crystal & symmetry & system & theory & result \\
\hline
orthorhombic MgB$_{12}$C$_2$ (011) surface & Imma & 2 B termination above Mg & r²SCAN & displacement of surface boron atoms away from the middle of the slab -0.10 Å \\
ThSi2-type YSi2 & I41/amd & (001) surface, ending in Si over Y & r²SCAN & displacement of surface silicon atoms away from the middle of the slab -0.26 Å \\
α-Cu$_2$P$_2$O$_7$ (110) surface & - & 3 O termination above Cu & r²SCAN & displacement of surface oxygen atoms away from the middle of the slab -0.02 Å \\
monoclinic Ta$_2$PtSe$_7$ (20$\bar{1}$) surface & C2/m & Se (out of TaSe) termination above a half-occupied layer of Se, Ta, Se, a half-occupied layer of Se, Pt, Se, Se, Ta (out of TaSe) and Se & r2SCAN+rVV10 & displacement of surface selenium atoms away from the middle of the slab -0.29 Å \\
steedeite (NaMn$_2$H$_2$Si$_3$BO$_{11}$) & - & (010) facet, O termination above 2 O & r2SCAN+U & displacement of surface oxygen atoms away from the middle of the slab 0.15 Å \\
tetragonal Cd$_2$TeS (110) surface & I$\bar{4}$2d & Cd termination above TeS & r2SCAN+rVV10 & displacement of surface cadmium atoms away from the middle of the slab -0.61 Å \\
orthorhombic Na$_2$Pd$_3$O$_4$ (011) surface & Immm & a half-occupied layer of Pd termination above O & r²SCAN & displacement of surface palladium atoms away from the middle of the slab -0.83 Å \\
monoclinic ScHf$_3$S$_6$ (10$\bar{1}$) surface & C2/m & ScHf$_3$S$_6$ termination above ScHf$_3$S$_6$ & r²SCAN & displacement of surface scandium atoms away from the middle of the slab -0.14 Å; displacement of surface hafnium atoms away from the middle of the slab -0.24 Å \\